First-principles data

PBE0-D3(BJ) run on gas-phase reaction SiMe3(hmds) → SiMe3 + hmds, hmds: bis(trimethylsilyl)amido finished: r(Si-N), leaving ligand, reactant geometry = 1.753 Å, Σ(Wiberg-Mayer bond orders) to the leaving ligand = 0.84, relaxed bond force constant k_relaxed for the bond that dissociates = 346 N/m, QTAIM charge of the leaving ligand in the reactant = -0.78 e, electronic dissociation energy to frozen fragments = 476 kJ mol⁻¹